DFT results

double perovskite Ba₂CaTeO₆, positive charge carriers (holes)
functional: HSE06+SOC
S (900 K, doping 1e+18 cm⁻³): 852 uV/K
S (900 K, doping 1e+19 cm⁻³): 653 uV/K
S (900 K, doping 1e+20 cm⁻³): 455 uV/K
S (900 K, doping 1e+21 cm⁻³): 257 uV/K

CsYbBr₃ in Pm-3m, positive charge carriers (holes)
functional: HSE06+SOC
remark: The holes are so heavy that they may hop rather than move in bands, which the calculation assumes
S (900 K, doping 1e+18 cm⁻³): 898 uV/K
S (900 K, doping 1e+19 cm⁻³): 699 uV/K
S (900 K, doping 1e+20 cm⁻³): 501 uV/K
S (900 K, doping 1e+21 cm⁻³): 301 uV/K

PbIF in P4/nmm, positive charge carriers (holes)
functional: r2SCAN+SOC
S (900 K, doping 1e+18 cm⁻³): 750 uV/K
S (900 K, doping 1e+19 cm⁻³): 552 uV/K
S (900 K, doping 1e+20 cm⁻³): 359 uV/K
S (900 K, doping 1e+21 cm⁻³): 190 uV/K

Sr3As2 in Pnma, electrons
functional: r2SCAN+SOC
S (900 K, doping 1e+18 cm⁻³): -674 uV/K
S (900 K, doping 1e+19 cm⁻³): -486 uV/K
S (900 K, doping 1e+20 cm⁻³): -300 uV/K
S (900 K, doping 1e+21 cm⁻³): -137 uV/K